{"formula": "AcCsSSe", "sg": "R3m", "case": "(11-20) surface, 4.5 Å thick", "xc": "MACE-MPA-0 (machine-learned potential)", "surface energy σ [J/m^2]": 0.43}
{"formula": "GaZr3O", "sg": "Cmcm", "xc": "MS-PBEl", "N(E) within ~0.4 eV of E_F [states/eV per atom]": 0.556}